Simulation summary

| Formula | Space group | Case | Functional | Remark | Result |
|---|---|---|---|---|---|
| tetragonal IrCuAl6 intermetallic | P4/mmm | - | rSCAN | - | density of electronic states g(E) within roughly 0.2 eV on either side of the Fermi level 0.346 states/eV per atom |
| tetragonal ZrIrAuZn intermetallic | I-4m2 | - | r²SCAN | - | density of electronic states g(E) within roughly 0.2 eV on either side of the Fermi level 0.279 states/eV per atom; ⟨vF⟩ 2.955 10⁵ m/s; ab-plane unscreened plasma frequency 1.800 eV; ρ0λ averaged over transport directions 70.01 10⁻¹⁶ Ω m² |
| rhombohedral ordered SnTe0.25Se0.25S1.5 | R3m | - | r2SCAN+SOC | - | E_f -0.43 eV atom⁻¹ |
| NiAlSb | F-43m | - | HISS | - | computed band-gap energy 0.00 eV |
| orthorhombic zinc yttrium nitride (ZnY3N) | Pmmm | - | r²SCAN | - | density of electronic states g(E) within roughly 0.2 eV on either side of the Fermi level 0.629 states/eV per atom; ħω_p (directional average) 2.980 eV; ρ0λ averaged over transport directions 21.25 10⁻¹⁶ Ω m² |
| monoclinic MgH4O2Br2 | C2/m | - | PBEsol | without LO-TO splitting | highest Γ-point phonon frequency 3389 cm-1 |
| orthorhombic TiNbAl6 intermetallic | Cmmm | - | r2SCAN-L | - | density of electronic states g(E) within roughly 0.2 eV on either side of the Fermi level 0.316 states/eV per atom |
| orthorhombic ZrSi3CGe3 | Pmm2 | - | HSEsol | - | lowest optical phonon frequency at Γ (imaginary shown as negative) -70.20 cm-1 |
| rhombohedral strontium palladium hydride (SrPdH6) | R-3m | -2.25% axial strain in the [0001] direction | OFR2 | - | E_strain 1.010 meV per atom; uniaxial stress (+ tensile, − compressive) -1.270 GPa |
| orthorhombic WSiC2 | Pmc21 | using the TiSiC2 cell parameters | HSE06 | - | computed band-gap energy 0.00 eV |
| Sr2BaPbTe4 | P2/m | - | PBEsol | - | S-wave velocity of the polycrystalline material 1.863 km/s; elastic-constant Debye temperature TD 185.2 K |
| HfTaSi | P4/nmm | - | optB88-vdW | - | E_f -0.60 eV atom⁻¹ |